DFT results

compound	case	theory	remark	C$_{Q}$(⁷³Ge) [MHz]	Voronoi spin population of the atom [electrons]
alpha-quartz germania	O-site vacancy complexed with a substitutional Y impurity at the Ge site, charge 0, spin 1/2, about C1 symmetry, nucleus: Ge with 3 O at 1.77 to 1.82 Å, with the most spin	PBEsol on HSE06 geometries	this charge is never the stable one	19.7	0.472